1. ordered Ta0.6Nb0.4Ir3 (R-3m, #166): derived from the RPA on the volume (on r2SCAN's orbitals) density by the RPA 20.26 g/cm³
2. La6VN (P21/m, #11): r²SCAN formation energy -0.40 eV per atom
3. AgGaSnO2 (P1, #1): r2SCAN+rVV10 density 7.55 g/cm³, energy above competing phases 58 meV/atom, cohesive energy 4.38 eV/atom, states at Fermi level 0.09 per eV per atom
4. LaZr3N5 (R3m): r²SCAN formation energy -1.69 eV per atom